Calculated properties

V_In–Li_Zn in monoclinic IGZO (space group #10) (alloy in an ordered configuration) was studied in PBE0 (remark: Li_Zn–v_In(-4) may not be converged; Li_Zn–v_In can rearrange into a lower defect), where its transition level above valence band (-3/-4) equals 2.71 eV.

The Ti_Li defect in triclinic Ti7LiCs3O16 (space group #1) was studied in HSE06, where its transition level above valence band (+3/+2) equals 3.63 eV and its transition level below conduction band (+3/+2) equals 0.93 eV.

Within DD-RSH-CAM, interstitial La in La3YO6 (space group Ia-3) (remark: further charges may be stable) is found to have a transition level above valence band (+3/+2) of 4.40 eV, a transition level below conduction band (+3/+2) of 1.46 eV, a transition level above valence band (+2/0) of 4.92 eV and a transition level below conduction band (+2/0) of 0.95 eV.

Within HSE06, the Al_B defect in rhombohedral CoBO3 (space group #167) is found to have a transition level above valence band (+1/0) of 0.40 eV, a transition level below conduction band (+1/0) of 2.87 eV, a transition level above valence band (0/-1) of 1.43 eV and a transition level below conduction band (0/-1) of 1.83 eV.

Within HSE06, the Li_Zn defect in tetragonal ZnCdMg2O4 (space group #121) (remark: further charges may be stable) is found to have a transition level above valence band (+1/0) of 0.42 eV, a transition level below conduction band (+1/0) of 2.57 eV, a transition level above valence band (0/-1) of 0.73 eV and a transition level below conduction band (0/-1) of 2.26 eV.

The V_O defect in monoclinic K3NdP2O8 (space group #11) (2e (0.94, 0.25, 0.9)) was studied in r²SCAN with HSE06 band edges (remark: further charges may be stable; The perfect crystal gains by a distortion that a defect or a carrier set off in another calculation, so it is probably unstable at 0 K, and these numbers are for the undistorted form; 4f levels left out), where its transition level above valence band (+2/+1) equals 1.85 eV, its transition level below conduction band (+2/+1) equals 4.86 eV, its transition level above valence band (+1/0) equals 2.72 eV and its transition level below conduction band (+1/0) equals 3.99 eV.

The F_S defect in monoclinic CdCu2SiSe2S2 (space group #5) was studied in DD-RSH-CAM, where its transition level above valence band (+1/-1) equals 2.18 eV and its transition level below conduction band (+1/-1) equals 0.23 eV.

V_Al–Zn_Al in α-aluminum oxide (space group #167) was studied in HSE06 (remark: Zn_Al–v_Al(0) can rearrange into a lower defect; Zn_Al–v_Al can rearrange into a lower defect), where its transition level above valence band (0/-1) equals 1.44 eV and its transition level below conduction band (0/-1) equals 6.67 eV.